La2Ru3Ni (R-3m), neutral vacancy on the Ni sublattice (V_Ni), supercell size: 24 atoms, reference: pure elements; PET-OMat-S (machine-learned potential); E_form 1.34 eV
Mn2Fe2Co3 (I4/mmm); PBEsol; C13 201.4 GPa; C33 287.8 GPa; C44 155.2 GPa; highest spin magnetic moment among all atomic sites 2.499 μB; VRH Poisson's ratio 0.317; longitudinal wave speed c_L in a polycrystal 6.322 km/s
ScMo2Al4 (I4/mmm); LDA (remark: doubtful: it includes the strain energy of another functional's geometry); ΔE_f -0.36 eV atom⁻¹
Sc4IrNi2 (R-3m), neutral Sc vacancy (7-fold site), 28-atom cell; PBEsol; density of electronic states g(E) within roughly 0.4 eV on either side of the Fermi level 0.631 states/eV per atom
ordered AlP0.4Sb0.6 (Imm2); PBEsol; lowest zone-centre optic mode frequency (negative when imaginary) 52.79 cm-1
SrCaNi3 (P3m1), (11-20) surface, 4.0 Å film; r²SCAN; nearest-neighbor distance averaged over all atoms 2.429 Å; slab thickness d between the centres of the outermost atoms 2.376 Å; closest atom–atom distance 2.269 Å
NbMo5Ir2 (P-4m2), substitutional Ti on the Mo site (Ti_Mo) (site 1 of 2), on 1 of 20 sublattice sites; r2SCAN+rVV10 (remark: doubtful: it includes the strain energy of another functional's geometry); substitutional energy -1.19 eV
GaAl2B2N5 (Imm2); HSE06; calculated E_g 4.03 eV
ZrInTe (P4/nmm), substitutional P on the Te site (P_Te), on 1 of 8 sublattice sites; r²SCAN; density of electronic states g(E) within roughly 0.4 eV on either side of the Fermi level 0.493 states/eV per atom
Ca2PtP, slab cut parallel to the (010) plane, about 9 Å thick, orientation given in the ordered crystal's axes, with barium in place of the outermost calcium; HSE06; calculated E_g 0.00 eV
NaAlAsO4F (C2/c); HSE06; closest atom–atom distance 1.684 Å
Mo4Co3 (Cmmm), neutral C interstitial defect (C_i), 28-atom cell, Co-rich growth conditions; PBEsol; E_form 0.94 eV